DFT results

## GaScK2F6 in #225
r2SCAN results
energy above the ground-state hull: 166 meV per atom
cohesive energy: 4.58 eV per atom
density: 2.92 g cm⁻³

## CuPd2Hf3 in #123
r2SCAN results
reflectivity (450 nm): 37 %
reflectivity (550 nm): 58 %
reflectivity (633 nm): 67 %
reflectivity (650 nm): 68 %

## Gd4EuN5 in #139
r2SCAN results
site-projected magnetic moment of Eu: 6.20 Bohr magnetons

## MgCaSi2P4 in #82
r²SCAN shifted to the HSE06 gap results
theoretical absorption onset relative to the band gap: 0.58 eV
direct absorption edge (α = 10 μm⁻¹): 2.92 eV
linear absorption coefficient (direct transitions, 589 nm): 0.29 per μm
ideal PCE at 0.5 μm absorber thickness (direct transitions only): 13.2 %

## Pb3CaBr8 in #166
r²SCAN+rVV10 results
m*_DOS (electrons): 1.5 m0
CB effective density of states at 300 K: 4.5e+19 cm^-3
energy of the next conduction band above the lowest one: 0.50 eV
effective hole mass: 1.3 m0
valence band DOS mass: 3.3 m0
N_v at 300 K: 1.5e+20 cm^-3

## PbBaGeO4 in #19
r2SCAN results
theoretical min. direct gap: 4.02 eV
theoretical E_g^SOC: 3.63 eV

## Hf2Sc2N3 in #12
r2SCAN results
electron occupation of the 3d subshell per scandium atom: 1.7
Sc 3d-band center vs. E_F (occupied states): -2.77 eV
electron occupation of the 5d subshell per hafnium atom: 2.5
Hf 5d-band center vs. E_F (occupied states): -3.71 eV
electron occupation of the 2p subshell per nitrogen atom: 4.1
N 2p-band center vs. E_F (occupied states): -5.09 eV

## Al2BaSe4 in #87
r²SCAN+rVV10 results
shortest Al–Se bond length: 2.39 angstrom
shortest Ba–Se bond length: 3.34 angstrom

## La2PtSi in P21/m
r2SCAN results
electron occupation of the 5d subshell per lanthanum atom: 2.1
La 5d-band center vs. E_F (occupied states): -2.22 eV
electron occupation of the 4f subshell per lanthanum atom: 0.2
La 4f-band center vs. E_F (occupied states): -1.75 eV
electron occupation of the 5d subshell per platinum atom: 8.9
Pt 5d-band center vs. E_F (occupied states): -3.54 eV

## AlVAsO6 in P42nm
r²SCAN+U results
magnitude of C_Q(V): 11.9 MHz
highest NQR transition frequency for V: 2.54 MHz
electric field gradient V_zz at As: -1.27 ×10²¹ V/m²
EFG asymmetry parameter η at the As site: 0.29
magnitude of C_Q(As): 9.53 MHz
highest NQR transition frequency for As: 4.83 MHz

## AuNiTi4 in #123
r2SCAN results
electron occupation of the 3d subshell per titanium atom: 2.9
Ti 3d-band center vs. E_F (occupied states): -1.52 eV
electron occupation of the 3d subshell per nickel atom: 8.8
Ni 3d-band center vs. E_F (occupied states): -2.60 eV
electron occupation of the 5d subshell per gold atom: 9.6
Au 5d-band center vs. E_F (occupied states): -5.35 eV

## In3Ir2Ca2 in #12
r2SCAN results
electric field gradient V_zz at Ca: -3.60 ×10²¹ V/m²
EFG asymmetry parameter η at the Ca site: 0.29
magnitude of C_Q(Ca): 3.55 MHz
highest NQR transition frequency for Ca: 0.754 MHz

## MgZnSn in F-43m
r2SCAN results
formation energy per atom: -0.12 eV per atom

## Cu3Ca6N5 in #105
r2SCAN results
energy above the ground-state hull: 12 meV per atom
cohesive energy: 4.19 eV per atom
density: 3.60 g cm⁻³

## C10H20N6NiO8S2 in #2
r²SCAN+rVV10 results
shortest Ni–N bond length: 1.90 angstrom

## IrRh3Nb4 in #47
r2SCAN results
formation energy per atom: -0.49 eV per atom

## AgBSe2 in P-1
r²SCAN+rVV10 shifted to the HSE06 gap results
theoretical absorption onset relative to the band gap: 0.04 eV
direct absorption edge (α = 10 μm⁻¹): 2.51 eV
linear absorption coefficient (direct transitions, 589 nm): 2.3 per μm
ideal PCE at 0.5 μm absorber thickness (direct transitions only): 26.1 %

## NiFeBaP2 in #119
r2SCAN results
d ln μ/d ln V of the magnetic moment μ: 1.05
incompressibility K: 75.5 GPa

## TiHf2N3 in #71
r2SCAN results
elastic stiffness constant C11: 483 GPa
elastic stiffness constant C12: 116 GPa
elastic stiffness constant C13: 166 GPa
elastic stiffness constant C22: 595 GPa
elastic stiffness constant C23: 127 GPa
elastic stiffness constant C33: 459 GPa

## SnGaBa2As in #11
r²SCAN+rVV10 results
formation energy per atom: -0.94 eV per atom

## SnBaLi2Te4 in #121
r²SCAN+rVV10 shifted to the HSE06 gap results
theoretical absorption onset relative to the band gap: 1.00 eV
direct absorption edge (α = 10 μm⁻¹): 2.71 eV
linear absorption coefficient (direct transitions, 589 nm): 0.65 per μm
ideal PCE at 0.5 μm absorber thickness (direct transitions only): 11.1 %

## HgK3Br5 in #140
r²SCAN+rVV10 results
formation energy per atom: -1.48 eV per atom

## In4LaCa2Sr in #166
r2SCAN results
Sr 4d partial density of states at the Fermi level per eV per Sr atom: 0.28
Ca 3d partial density of states at the Fermi level per eV per Ca atom: 0.45
La 5d partial density of states at the Fermi level per eV per La atom: 0.74
La 4f partial density of states at the Fermi level per eV per La atom: 0.15
In 5s partial density of states at the Fermi level per eV per In atom: 0.041
In 5p partial density of states at the Fermi level per eV per In atom: 0.54

## Rb2As2Se3S in #1
r²SCAN+rVV10 results
theoretical E_g: 1.71 eV